Ba4SeTe3 (Cmmm) (+1.6% biaxial strain parallel to (001), zero out-of-plane strain) was studied in r2SCAN, where its avg. NN distance rNN equals 3.483 Å, its shortest Te nearest-neighbour distance equals 3.510 Å and its d_max from Te to its first coordination shell equals 3.602 Å.
Within HSE06, ScGaN2 (P4/nmm) (using the ScInN2 cell parameters) is found to have an avg. NN distance rNN of 2.104 Å and a mean bond length between the Ga site and its 6 nearest neighbours of 2.223 Å.